First-principles data

* amorphous SiO<sub>2</sub> surface with an OH density of 4.1 nm⁻², HfCl4 adsorbed on a full inhibitor layer of (3-aminopropyl)triethoxysilane (bound by APTES + H* → SiC7H18NO2* + C2H6O; 1.4 per nm²), 1.45 nm² supercell, gas pressure 10 Pa: transition-state theory on ωB97M-V//r2SCAN+rVV10 (remark: not checked against measurements; one patch of a glass that a learned potential made; the slab has a lower form; with estimated vibrations) log10 of the equilibrium fractional coverage by the intact molecule, ignoring reactions (250 °C) -4.1
* a-Si<sub>3</sub>N<sub>4</sub> with an areal density of 4.3 per nm² for NH<sub>2</sub> and 4.3 per nm² for NH, RuO4 adsorbed on a full inhibitor layer of trichloro(propyl)silane (bound by Si(nPr)Cl3 + H* → SiC3H7Cl2* + HCl; 2.6 per nm²), less one molecule per cell,, 1.16 nm² supercell, gas pressure 10 Pa: transition-state theory on r2SCAN+rVV10 (remark: not checked against measurements; one patch of a glass that a learned potential made; the slab has a lower form; with estimated vibrations) log10 of the equilibrium fractional coverage by the intact molecule, ignoring reactions (250 °C) -6.3
* clean Ru(0001) surface, bis(ethylcyclopentadienyl)ruthenium adsorbed, 1.01 nm² supercell, gas pressure 10 Pa: transition-state theory on rev-vdW-DF2//r2SCAN+rVV10 (remark: this method missed its lab check on desorption; crowded by its periodic images; the adsorbed molecule has a nearly broken bond) log10 of the equilibrium fractional coverage by the intact molecule, ignoring reactions (250 °C) 0.0
* clean W(110) surface, H2O adsorbed on a full inhibitor layer of (dimethylamino)trimethylsilane (bound by SiMe3(NMe2) → SiC5H14N* + ½ H2; 2.0 per nm²), 1.48 nm² supercell, gas pressure 10 Pa: transition-state theory on optB88-vdW//r2SCAN+rVV10 (remark: r2SCAN+rVV10 missed its lab check on layers' densities and losses) log10 of the equilibrium fractional coverage by the intact molecule, ignoring reactions (250 °C) -9.1
* amorphous Al<sub>2</sub>O<sub>3</sub> surface with an OH density of 7.2 nm⁻², dicarbonyl(cyclopentadienyl)cobalt adsorbed, 1.11 nm² supercell, gas pressure 10 Pa: transition-state theory on ωB97M-V//r2SCAN+rVV10 (remark: not checked against measurements; includes a surface proton's move; one patch of a glass that a learned potential made; the slab has a lower form) log10 of the equilibrium fractional coverage by the intact molecule, ignoring reactions (250 °C) -6.4